Calculated properties

Bi₄Al₂Ba₃ (space group C2/m) was studied in SevenNet-l3i5 (machine-learned potential), where its formation energy from the elements equals -0.60 eV per atom.
Within DFT-r2SCAN, a neutral arsenic self-interstitial in MoTa₃AsP₃ (space group Amm2) (24-atom cell) (remark: doubtful: the average over energy may be far from the value at the Fermi level itself, and can even change the other way) is found to have an electronic DOS in a window of about ±0.4 eV centered on the Fermi energy of 0.377 states/eV per atom.
Within PBEsol+DMFT, a neutral Mn vacancy in K2MnI5 (space group I4mm) (32-atom cell) is found to have a max. long-lived d moment (PM state) of 4.683 Bohr magnetons and a largest instantaneous d-shell moment m_inst of 4.720 Bohr magnetons.
Within PET-MAD-S 1.6 (machine-learned potential), the AlCu₂BSe₄(100) surface (space group I4̄) (10.8 Å film) is found to have a specific surface energy of 0.87 J m-2.
A neutral Ga-on-Sb antisite in In2GaAsSb2 (space group I-4m2) (30-atom cell) was studied in DFT-r2SCAN, where its average outward displacement of the defect's nearest neighbors equals -0.164 Å and its maximum change in position of a host atom equals 0.256 Å.
the PdNbTa(100) surface (space group P4/nmm) (4.9 Å film) was studied in DFT-HSE06, where its electron work function equals 3.87 eV.
Within DFT-PBEsol, a sheet of HfSn4SSe9 (remark: doubtful) is found to have a VBM depth below vacuum of 5.78 eV.
Within DFT-r2SCAN, the (11-20) surface of Fe3Co2Ni (space group P3m1) (4.9 Å film) (remark: not the ground state) is found to have a specific surface energy of 2.38 J m-2.
the InPdPtZr(110) surface (space group F4̄3m) (6.9 Å film) was studied in HSE12+SOC (remark: doubtful: it includes the strain energy of another functional's geometry), where its specific surface energy equals 1.46 J m-2.
Within DFT-r2SCAN, a neutral gallium self-interstitial in GaIn₂N₃ (space group C222₁) (24-atom cell) is found to have a maximum change in position of a host atom of 0.894 Å.
A gadolinium-on-calcium substitution in orthorhombic ZrCaO₃ (1 in 8) was studied in DFT-HSE06, where its theoretical largest energy gap near the Fermi level equals 5.457 eV and its theoretical E_gap (HOMO-LUMO) equals 0.000 eV.
A neutral Zn-on-Cd antisite (site 1 of 3) in Cd3Zn4O7 (space group R3m) (42-atom cell, from the pure elements) was studied in DFT-HSE06 (remark: doubtful: it includes the strain energy of another functional's geometry), where its E_f equals -1.25 eV.
The (11-20) surface of ZrTiC2 (space group R-3m) (8.0 Å film) was studied in DFT-PBEsol, where its electron work function equals 3.74 eV.
Within DFT-PBEsol, OsMgO₄ (space group Cmmm) is found to have a formation energy from the elements of -1.62 eV per atom.
Within DFT-HSE06, Cd substituting for Cu in 3R β-CuCNS (space group R3m) (6.25% Cd) is found to have a theoretical largest energy gap near the Fermi level of 1.558 eV, a theoretical E_gap (HOMO-LUMO) of 1.156 eV, a total magnetic moment per cell of 1 Bohr magnetons and a largest local magnetic moment (spin contribution) of 0.215 Bohr magnetons. Measurements on CuCNS (β, R3m) find an optical gap of 3.6 eV (p-type, absorption edge at 345 nm, diffuse reflectance).
BiCdRbBrCl₅ (space group P1) was studied in DFT-r2SCAN, where its formation energy from the elements equals -1.46 eV per atom.
the AuPt₂Sr₄(101̄1) surface (space group R3̄m) (8.8 Å film) was studied in DFT-r2SCAN, where its specific surface energy equals 0.56 J m-2.
Al₂CoSi₂ (space group C2/m) was studied in PET-OMat-S (machine-learned potential), where its minimum optical phonon frequency ω_min at the Γ point (imaginary modes negative) equals 98.56 1/cm.
Cd₂Pb₄S₃Se₃ (space group C2/m) was studied in r2SCAN+rVV10+SOC (remark: doubtful: it includes the strain energy of another functional's geometry), where its formation energy from the elements equals -0.61 eV per atom.
Co₅MoWTi (space group Amm2) was studied in DFT-PBEsol, where its magnetization M equals 0.08 Bohr magnetons per atom.
AuTa₆Sb (space group P4̄m2) was studied in LAK, where its electronic DOS in a window of about ±0.4 eV centered on the Fermi energy equals 0.820 states/eV per atom.
the Mn₂CrSrF₈(100) surface (space group Cmmm) (7.0 Å film) was studied in r2SCAN+rVV10 (remark: not the ground state), where its largest local magnetic moment (spin contribution) equals 4.350 Bohr magnetons.
Within DFT-PBEsol, the ordered Ta₀.₁Nb₀.₉(101) surface (space group P4/mmm) (12.8 Å film) is found to have an electronic DOS in a window of about ±0.2 eV centered on the Fermi energy of 1.164 states/eV per atom.
The neutral scandium vacancy (next to 3 Ga and 4 Pd) in Ga₃PdSc₄ (space group Pmm2) (32-atom cell) was studied in r2SCAN-L, where its electronic DOS in a window of about ±0.4 eV centered on the Fermi energy equals 0.768 states/eV per atom.